DFT results

Formula, Theory, Remark, E_a from the adsorbed reactant [eV]
"loss of one H atom from adsorbed CCH2CHC to the Ru(0001) surface, leaving CCHCHC* and H*", optB88-vdW//rev-vdW-DF2, the same calculation in rev-vdW-DF2 missed its lab check, 0.46
"loss of one H atom from adsorbed MoO(OH)Br2 to the Mo(321) surface, leaving MoO2Br2* and H*", RPBE//rev-vdW-DF2, -, 0.66